According to LDA, Cu2AlGaSe2Te2 (C2, #5) (remark: doubtful: it includes the strain energy of another functional's geometry) has a CuAlSeTe–CuGaSeTe mixing energy (I212121 endmembers as reference) of 0.796 meV atom⁻¹.